nitrogen substituting for oxygen near the interface of amorphous HfO₂ on amorphous InGaZn₄O₇, site in the amorphous HfO₂ film, 0.7 Å off interface 2, CN = 3 (Hf)
functional: HSE06
remark: one site in one model; one charge is only metastable; not converged with the cell's size; this method missed its lab check
ε(+1/0) − E_VBM, a-InGaZn₄O₇: 2.48 eV
trap level (+1/0) below E_C of a-InGaZn₄O₇: 0.00 eV
ε(+1/0) − E_VBM, a-HfO₂: 2.48 eV
trap level (+1/0) below E_C of a-HfO₂: 3.08 eV

interstitial oxygen near the interface between amorphous Al₂O₃ and the underlying amorphous InGaZn₄O₇, site in a-Al₂O₃ at 5.1 Å from interface no. 1, coordinated by 3 Al in the 0 state and by 3 Al in the -2 state
functional: r2SCAN
remark: one site in one model; the defect moves or rebonds away from this site; not converged with the cell's size; the same calculation in HSE06 missed its lab check
ε(-1/-2) − E_VBM, a-InGaZn₄O₇: 1.26 eV